Calculated properties

- sample 2 of the contact of amorphous Ti0.33Si0.67 on silicon with Si replaced by Al at plane 2, site 1 (4 Si neighbours): a tunnelling model on HSE06+SOC log₁₀(ρc in Ω·cm²) -8.97
- P for Si in plane 3 (site 1, with 2 Ge and 2 Si as neighbours) at a contact of amorphous Ti0.50(Si,Ge)0.50 on Si0.5Ge0.5, sample 1: a tunnelling model on HSE06+SOC log₁₀(ρc in Ω·cm²) -9.46
- Si-site Se at the junction of amorphous Ti0.50Si0.50 with Si (sample no. 14, layer 2, site no. 2, local environment: 2 Ti, 3 Si): a tunnelling model on HSE06+SOC log₁₀(ρc in Ω·cm²) -8.79
- Sb substituting for Ge in the amorphous Ti0.50(Si,Ge)0.50 contact film on Si0.5Ge0.5 (site 6 with 5 Ti, 1 Ge and 1 Si neighbors, wide sample 4): a tunnelling model on HSE06+SOC log₁₀(ρc in Ω·cm²) -8.79
- As for Si in the film (site 9, with 7 Ti and 1 Si as neighbours) at a contact of amorphous Ti0.62Si0.38 on Si, sample 1: a tunnelling model on HSE06+SOC log₁₀(ρc in Ω·cm²) -9.11
- sample 2 of the contact of amorphous Ti0.33Si0.67 on silicon with Si replaced by In at plane 4, site 1 (4 Si neighbours): a tunnelling model on HSE06+SOC log₁₀(ρc in Ω·cm²) -9.23
- B in a void on the film side of the a-Co0.50Si0.50/Si interface (sample 1, site 1, coordinated by 1 Co and 3 Si): a tunnelling model on HSE06+SOC log₁₀(ρc in Ω·cm²) -9.05
- Al for Ge in the film (site 17, with 5 Ti, 1 Ge and 3 Si as neighbours) at a contact of amorphous Ti0.50(Si,Ge)0.50 on Si0.5Ge0.5, wide sample 3: a tunnelling model on HSE06+SOC log₁₀(ρc in Ω·cm²) -8.81